Calculated properties

Compound	Case	Functional	Remark	Result
CpH adsorbed on Rh(111) precovered with 7.9 CO per nm²	1.01 nm² cell	RPBE//rev-vdW-DF2	the same calculation in rev-vdW-DF2 missed its lab check on clean surfaces	E<sub>ads</sub> (negative if bound) 0.45 eV; ΔΔE_ads vs. clean surface (positive = weaker binding) 1.25 eV
amorphous HfO<sub>2</sub> bearing 6.7 OH per nm², with adsorbed NO	coverage 0.84 per nm², intact	rev-vdW-DF2//r²SCAN+rVV10	not checked against measurements; one small patch, and a learned potential made the glass	adsorption energy E<sub>ads</sub> (negative = exothermic) -0.37 eV
hexafluoroacetylacetone (enol) adsorbed on amorphous SiO2 with 2.1 OSiMe3 and 2.1 OH per nm²	coverage 0.69 per nm², intact	HSE06-D3//r²SCAN+rVV10	not checked against measurements; one small patch, and a learned potential made the glass; the surface is metastable, as it has a lower form	adsorption energy E<sub>ads</sub> (negative = exothermic) -0.51 eV
AlEt3 adsorbed on bare Ge(100), with buckled dimers (p(2×2))	coverage 0.78 per nm², intact	RPBE-D3//r²SCAN+rVV10	the same calculation in r2SCAN+rVV10 missed its lab check; counts from the monomer, though the vapour can be largely dimers; at best metastable, as a reacted form is lower in r2SCAN+rVV10	adsorption energy E<sub>ads</sub> (negative = exothermic) -0.97 eV
SiCl<sub>4</sub> on θ = 0.25 ML O (hcp hollows, 2×2) on Ru(0001)	coverage 0.99 per nm², intact	rev-vdW-DF2	not checked against measurements; at best metastable, as a reacted form is lower in r2SCAN+rVV10	adsorption energy E<sub>ads</sub> (negative = exothermic) -0.62 eV
SiHMe3 adsorbed on Si(110), with one H on each top Si atom	coverage 0.80 per nm², intact	ωB97M-V//r²SCAN+rVV10	not checked against measurements	adsorption energy E<sub>ads</sub> (negative = exothermic) -0.33 eV
GeH<sub>4</sub> adsorbate on dimerized Si<sub>0.5</sub>Ge<sub>0.5</sub>(100), 2×1 reconstruction, every dimer atom carrying exactly one H	coverage 0.82 per nm², intact	r²SCAN+rVV10	not checked against measurements; one random arrangement of the alloy	adsorption energy E<sub>ads</sub> (negative = exothermic) -0.21 eV
Mn2(CO)10 adsorbed on bare Cu(111)	coverage 0.67 per nm², intact	rev-vdW-DF2	the same calculation in r2SCAN+rVV10 missed its lab check; at best metastable, as a reacted form is lower in r2SCAN+rVV10	adsorption energy E<sub>ads</sub> (negative = exothermic) -0.40 eV
CO2 adsorbed on fluorinated monoclinic ZrO2(-111), with 18.0 F per nm²	coverage 0.75 per nm², intact	rev-vdW-DF2//r²SCAN+rVV10	not checked against measurements; the surface is metastable, as it has a lower form	adsorption energy E<sub>ads</sub> (negative = exothermic) -0.23 eV
phenol adsorbed on bare α-Al2O3(0001)	coverage 0.73 per nm², intact	RPBE-D3//r²SCAN+rVV10	-	adsorption energy E<sub>ads</sub> (negative = exothermic) -1.50 eV
Al(CH3CH(CH2)CH3)2(Me-amd) adsorbed on Al-terminated RuAl(100)	Me-amd: N,N'-dimethylacetamidinate	optB88-vdW//rev-vdW-DF2	the same calculation in rev-vdW-DF2 missed its lab check	E<sub>ads</sub> (negative if bound) -1.98 eV; formation energy referenced to solid Al and gas-phase CH<sub>4</sub>, NH<sub>3</sub> and H<sub>2</sub> 6.11 eV
HBr on TiN(111) capped by 1 ML O in the N lattice sites of the next layer	coverage 1.08 per nm², intact	r²SCAN+rVV10	not checked against measurements; an idealized termination	adsorption energy E<sub>ads</sub> (negative = exothermic) -0.20 eV
trimethylsilyl chloride on clean Ta(110)	coverage 0.81 per nm², intact	r²SCAN+rVV10	this method missed its lab check; at best metastable, as a reacted form is lower in r2SCAN+rVV10	adsorption energy E<sub>ads</sub> (negative = exothermic) -0.91 eV
Al(CH<sub>3</sub>CH(CH<sub>2</sub>)CH<sub>3</sub>)F<sub>2</sub> adsorbed on Al/Ni-terminated NiAl(110)	-	optB88-vdW//rev-vdW-DF2	the same calculation in rev-vdW-DF2 missed its lab check	E<sub>ads</sub> (negative if bound) -2.01 eV; formation energy referenced to solid Al and gas-phase CH<sub>4</sub>, HF and H<sub>2</sub> -2.43 eV
surface-bound SiHI<sub>3</sub> on silicon-terminated NiSi<sub>2</sub>(111)	-	r²SCAN+rVV10//rev-vdW-DF2	the same calculation in rev-vdW-DF2 missed its lab check	E<sub>ads</sub> (negative if bound) -0.69 eV; formation energy (gas-phase references: HI, SiH<sub>4</sub>, H<sub>2</sub>) -2.79 eV
clean c-TaN(100) substrate, distorted, after BF<sub>3</sub> adsorption	coverage 0.65 per nm², intact	r²SCAN+rVV10	this method missed its lab check; the thin slab distorts; the surface is metastable, as it has a lower form	adsorption energy E<sub>ads</sub> (negative = exothermic) -2.27 eV